First-principles data

r2SCAN+rVV10 gives orthorhombic NaAuTe in Cmme (remark: without LO-TO splitting) a highest Γ-point phonon frequency of 198 cm-1.
HSE06 predicts that rhombohedral rubidium niobate in R3m (remark: without LO-TO splitting) has a highest Γ-point phonon frequency of 644 cm-1.
r2SCAN+rVV10 predicts that monoclinic Be(BF4)F in Cc (remark: without LO-TO splitting) has a highest Γ-point phonon frequency of 1331 cm-1.
r2SCAN+rVV10 predicts that monoclinic Rb2Te9 in C2 (remark: without LO-TO splitting) has a highest Γ-point phonon frequency of 155 cm-1.